formula	space group	system	method	result
Nb3SnS6	P6322	Ta substituting for Nb (site 2 of 2), 1 in 12	r²SCAN	substitution energy 0.14 eV
AlCu4	P2_1/m, No. 11	(010)-oriented surface, 8.3 Å thick	PBEsol	surface energy 1.59 J/m²
Au2InSb	P-6m2, No. 187	neutral indium antisite on the antimony site (In_Sb), calculated in a cell of 32 atoms	r²SCAN	density of states within about 0.4 eV of the Fermi level 0.302 states/eV per atom
CaY2Zn2	P4/mbm	-	PET-OMAD-S (machine-learned potential)	lowest optical phonon at the zone centre (negative if imaginary) 62.50 cm⁻¹